Calculated properties

| compound | case | theory | remark | calculated change in the gap between the host-like VBM and CBM on doping [eV] |
|---|---|---|---|---|
| heavily selenium-doped BAs (F-43m, 2.3×10²¹ dopant atoms/cm³ on 6.25% of the arsenic sites) | periodic neutral impurities, r2SCAN lattice of the undoped host, spin-orbit coupling neglected | HSE06 on r2SCAN geometries | this method missed its lab check | -0.057 |